Computed values

[HSE] wurtzite polymorph of Zn₀.₆₇Mg₀.₃₃O with S substituting for 8.33 of every 100 anions, stress-free, Zn₃₂Mg₁₆O₄₄S₄ SQS supercell, one configuration, monodomain (remark: the same calculation in r2SCAN+rVV10 missed its lab check): piezoelectric strain coefficient d33 = 11.6 pm/V, piezoelectric strain coefficient d31 = -5.3 pm/V, piezoelectric strain coefficient d15 = -9.1 pm/V, d33,f piezo coefficient of a clamped thin film (c-axis direction) = 6.50 pm/V
[DD-r²SCAN] monoclinic hafnium dioxide (space group P2₁/c, #14), yttrium–nitrogen complex (Y_Hf–N_O), most favourable atomic arrangement for each defect charge (remark: the supercell may bias an open shell's anisotropy; not checked against measurements): lowest principal value of the force dipole tensor at defect charge q = +3, Fermi level at the top of the valence band (positive when it dilates the crystal) = 10.1 eV, middle eigenvalue of the elastic dipole tensor, charge state +3, E_F at the valence band maximum (positive for lattice expansion) = 19.0 eV, elastic dipole tensor, max. principal value (q = +3, E_F at VBM, > 0 for expansion) = 23.7 eV
[DFT-LDA] bilayer of GaSe-type GaInS2 (S-Ga-In-S from the bottom) on PtSe2 in AbC AbbA stacking, stacking sequence read from the bottom up, capital letters denote anions, lattice-matched by strain (remark: not checked against measurements): interlayer spacing d (between the facing atomic planes) = 2.685 Å, electrostatic potential difference (vacuum above minus vacuum below) = -211.6 mV, rigid-layer shear (C) mode frequency = 23.2 cm⁻¹, interlayer breathing mode frequency in the rigid-layer approximation = 25.0 cm⁻¹
[HISS] O interstitial in low-density amorphous InGaZnO₄ (5.53 g/cm³), at a site where it rests at charge 0 as a peroxide ion, with O bonded to Zn at 2.06 Å, Ga at 2.28 Å, In at 2.38 Å, and O bonded to Zn at 2.01 Å, In at 2.19 Å, Fermi level at the conduction band minimum, against ½O2 (remark: a learned potential made the glass; not checked against measurements, and a related check on crystals missed; a single hole may be bound too weakly; one site in one model): formation energy at charge -1 = -0.74 eV
[r²SCAN] amorphous multicomponent oxide with In, Ga and Zn cations in a mole ratio of 1:3:6, Ga atom (neighbours O at 1.79, 1.84, 1.84 and 1.89 Å; nearest metal Ga at 3.00 Å; 3.64 Å from the defect) at an O vacancy (charge +2; the missing O was bonded to 1 Ga and 3 Zn; nearest metals Zn at 1.7 Å, Ga at 2.3 Å, Ga at 2.6 Å, Zn at 2.8 Å and Zn at 2.8 Å) (remark: not checked against measurements; a learned potential made the glass; includes a lasting rearrangement of the glass; without the cell's charged background, about 0.2 eV higher per unit of positive charge; with the core hole its sign may differ): initial-state Ga 1s core-level shift (CLS) from the mean Ga binding energy in the defect-free film = -0.20 eV, initial-state Ga 1s core-level binding energy shift relative to the same atom in the defect-free structure = -0.36 eV
[PBEsol ΔSCF on r²SCAN+rVV10 geometries] bare Au(111), Cl atom (bonded to 3 Au of the surface) of the adsorbed product of the step TiCl4 → TiCl3* + Cl*, coverage 0.86 per nm² (remark: its lab check passed, but had no case like this; the real surface's full reconstruction is left out; the product may have lower forms): Cl 2p3/2 BE (vs. E_F, one-point calibration to experiment) = 197.54 eV
[rev-vdW-DF2] Co(CO)₂(NO)* → Co(CO)(NO)* + CO* on Co(0001): ZPE difference between transition state and initial state = -0.02 eV
[r²SCAN] amorphous multicomponent oxide with In, Ga and Zn cations in a mole ratio of 2:1:2, O atom (bonded to 1 In and 2 Ga; 3.24 Å from the defect) at an O vacancy (charge +2; the missing O was bonded to 2 In, 1 Ga and 1 Zn; nearest metals Ga at 1.6 Å, Zn at 1.9 Å, In at 2.5 Å, In at 2.7 Å and In at 3.3 Å) (remark: not checked against measurements; a learned potential made the glass; includes a lasting rearrangement of the glass; without the cell's charged background, about 0.2 eV higher per unit of positive charge; with the core hole its sign may differ): initial-state O 1s core-level shift (CLS) from the mean O binding energy in the defect-free film = 0.31 eV, initial-state O 1s core-level binding energy shift relative to the same atom in the defect-free structure = 0.07 eV
[transition-state theory on RPBE//r²SCAN+rVV10] hydroxylated α-Al2O3(0001), with 15.3 bridging OH per nm², reaction O-H* + O-B(OH)2* → (O)2B(OH)* + H2O (condensation; following O-H* + BCl3 → O-BCl2* + HCl and then O-BCl2* + H2O → O-BCl(OH)* + HCl and then O-BCl(OH)* + H2O → O-B(OH)2* + HCl; the grafted B is bonded to one O of the surface), 1.37 nm² cell (remark: not checked against measurements): base-10 logarithm of the rate constant in s⁻¹ for crossing the activation barrier at 100 °C = -9.2, base-10 logarithm of the rate constant in s⁻¹ for crossing the activation barrier at 200 °C = -4.6, base-10 logarithm of the rate constant in s⁻¹ for crossing the activation barrier at 300 °C = -1.6, base-10 logarithm of the rate constant in s⁻¹ for crossing the activation barrier at 400 °C = 0.5
[PBEsol at r²SCAN's lattice] α-gallium(III) nitride, nitrogen–tin complex (Nᵢ–Sn_Ga), charge 0, C1 but nearly Cs symmetry, local vibrational mode: the highest of 4: harmonic wavenumber = 969 cm⁻¹
[r²SCAN+rVV10] clean GaAs(110), reaction H2O(g) → OH* + H* (dissociative adsorption; OH goes to the Ga atom and H to the As atom) at two bonded surface atoms (bare Ga and bare As), 1.35 nm² cell: O-Ga bond length of the newly formed bond in the product = 1.78 Å, H-As bond length of the newly formed bond in the product = 1.54 Å
[r²SCAN ΔSCF] rutile (titania), magnesium–aluminum complex (Mg_Ti–Al_Ti), charge -3, atom: Al with 6 O at 1.87 to 1.95 Å, part of the defect (remark: such values missed their lab check, which had only other elements): Al 2p BE shift referenced to the aluminum-on-titanium defect with charge -1 = -0.13 eV, initial-state contribution to the Al 2p core-level shift relative to substitutional Al on the Ti site in charge state -1 = -0.14 eV, final-state contribution to the Al 2p core-level shift relative to Al on the Ti site in charge state -1 = 0.01 eV